First-principles data

PBEsol run on In3Al3P2Sb4 [Cm] (remark: doubtful: it includes the strain energy of another functional's geometry) finished: energy of formation = -0.1 eV per atom